Formula  Space group  System  Method  Remark  C$_Q$(⁶⁹Ga) [MHz]  Spin density integrated over the atom's Voronoi cell [electrons]
beta-Ga2O3  C2/m  Zn on Ga's site next to a vacancy of O, charge 0, spin 1/2, on the O site with 3 Ga at a mean 1.91 Å and the Ga site with 6 O at a mean 2.00 Å, about C1 symmetry, nucleus: Ga with 3 O at 1.84 to 1.88 Å, with the most spin  DD-PBE0 on HSE06 geometries  this charge is never the stable one  17.8  0.476
wurtzite GaN  P63mc  Al on Ga's site next to Ca on Ga's site, charge +1, spin 1, about C1 symmetry, nucleus: Ga with 4 N at 1.91 to 1.98 Å, 4.07 Å from the atom with the most spin  r2SCAN on HSE06 geometries  -  19.3  -0.005